copper aluminum telluride Cu<sub>4</sub>AlTe<sub>5</sub> in I-4, (121) face by r2SCAN+rVV10 => surface energy 0.46 J/m²
(100) cubic K₂PRb surface in Fm3̄m by DFT (r2SCAN) (remark: may be polar) => surface energy 0.53 J/m²
niobium vanadium germanide Nb<sub>2</sub>V<sub>3</sub>Ge in R-3m, (11-26) face by DFT (PBEsol) => surface energy 2.71 J/m²
Sc<sub>2</sub>GeSb<sub>2</sub>S<sub>8</sub>(001) surface in C2/m by r2SCAN+rVV10 => surface energy 0.16 J/m²
TaMnFe<sub>2</sub>OsGe(010) surface in Cmc2<sub>1</sub> by r2SCAN+rVV10 => surface energy 2.55 J/m²
Cs<sub>2</sub>Hg(TeO<sub>3</sub>)<sub>2</sub>(001) surface in C2/m by DFT (r2SCAN) => surface energy 0.20 J/m²
iron mononitride (FeN) in F-43m, (110) face by DFT (r2SCAN) => surface energy 1.72 J/m²
B1 lead monoselenide(311) surface by DFT (r2SCAN) => surface energy 0.33 J/m²
Na<sub>4</sub>Li<sub>7</sub>Cu<sub>3</sub>SnTe<sub>9</sub>(510) surface in C222<sub>1</sub> by DFT (r2SCAN) => surface energy 0.29 J/m²
cubic antiperovskite Ca<sub>3</sub>SnO(211) surface by DFT (r2SCAN) => surface energy 0.99 J/m²
lanthanum iron phosphide LaFe<sub>5</sub>P<sub>3</sub> in Pnma, (001) face by DFT (r2SCAN) => surface energy 1.34 J/m²
Si2B11P in Cm, (110) surface by DFT (r2SCAN) (remark: may be polar) => surface energy 2.88 J/m²
NaSrNbVO<sub>6</sub>(10-1) surface in P2<sub>1</sub> by DFT (r2SCAN) => surface energy 0.90 J/m²
Mo-Co compound MoCo in P4/mmm, (201) face by DFT (r2SCAN) => surface energy 3.12 J/m²
Mn-Fe-Ir compound Mn<sub>5</sub>FeIr<sub>3</sub> in Cmcm, (221) face by DFT (r2SCAN) => surface energy 2.22 J/m²
In<sub>2</sub>GeSe<sub>4</sub>(100) surface in C2/m by r2SCAN+rVV10 => surface energy 0.26 J/m²